DFT results

rock-salt TaC (space group Fm-3m), (001) surface, 4.4 Å film | DFT (r2SCAN) | calculated band gap: 0.0 eV
Sr2ZnPAs(110) slab (space group #36), 12.2 Å thick film | DFT (PBEsol) | calculated band gap: 0.7 eV